a (10-10)-oriented Mg3La3Ir2Au surface (space group P-62m) (13.1 Å thin film) was studied in r2SCAN+SOC (remark: doubtful: it includes the strain energy of another functional's geometry), where its surface energy per unit area equals 0.94 J m⁻².

Within r2SCAN, a (100)-oriented Sr2CuO2ClI surface (space group I4mm) (4.0 Å thin film) is found to have a surface energy per unit area of 0.68 J m⁻².

The (100) surface of Au2In2Bi (space group Cmc21) (8.6 Å film) was studied in r2SCAN, where its surface energy per unit area equals 0.59 J m⁻².

Within PET-MAD-S 1.6+D3(BJ) (machine-learned potential), the (010) surface of InAl3As3Sb (space group Cm) (10.4 Å film) is found to have a surface energy per unit area of 0.82 J m⁻².